Within PBEsol, a neutral H interstitial in KCu4S3 [P4/mmm] (32-atom cell) is found to have a density of states within about 0.4 eV of the Fermi level of 0.400 states/eV per atom.

A Sb_Te center (next to 3 Au and 1 In) in AuInTe₂ [R3m, #160] (1 in 14) was studied in r2SCAN, where its lattice constant a equals 4.568 Å, its lattice constant c equals 22.66 Å, its mean distance from the doped site to its 4 nearest neighbours equals 2.639 Å and its change in volume per atom equals 0.285 %.

Within TPSS, W₃Mo₃B₂P₂ [Amm2, #38] is found to have a density of states within about 0.4 eV of the Fermi level of 0.557 states/eV per atom.

An O_N center in hafnium nitride chloride [R3̄m, #166] (under +1.6% of biaxial strain in the (0001) plane (on the ordered crystal's own axes), 1 in 8) was studied in PBE+D3(BJ), where its lattice constant a equals 3.631 Å, its lattice constant c equals 27.28 Å, its mean distance from the doped site to its 4 nearest neighbours equals 2.178 Å and its change in volume per atom equals -0.214 %.